DFT results

Crystal  Symmetry  Functional  Result
Cs2TlCl3  Immm  AM05  formation enthalpy -1.59 eV atom⁻¹
ScNiAs  F-43m  AM05  lowest optical phonon frequency at Γ (imaginary shown as negative) 223.2 cm^-1